DFT results

r2SCAN run on Sc3AsS3 [I4132] finished: K0 = 69 GPa
r2SCAN+rVV10 run on triclinic LiAcMo6Se6S2 [P1, #1] finished: E_f = -1.00 eV/atom
r2SCAN run on TaNi [Cmcm], (111) surface, no spin finished: surface formation energy = 2.41 J m-2
r2SCAN run on ScZrFe3Al [P63mc] finished: shear modulus G = 77 GPa, modulus of elasticity = 189 GPa
HSE06 run on rhombohedral CuMg3AlS5 [R3m, #160] finished: calculated minimum direct band gap = 1.28 eV
the RPA on the rivals' mixture (on r2SCAN's orbitals) run on orthorhombic MgZnO2 [Pna21, #33] finished: energy relative to the competing phase assemblage in the random-phase approximation = 55 meV per atom
r2SCAN+rVV10 run on tetragonal La3CS2 [I4/mmm, #139] finished: E_f = -1.67 eV/atom
r2SCAN run on AlHfO3F [Pc] finished: mass per unit volume = 6.95 g/cm^3, E_hull (compound itself excluded from the hull) = 109 meV per atom, crystal binding energy relative to isolated atoms = 6.80 eV/atom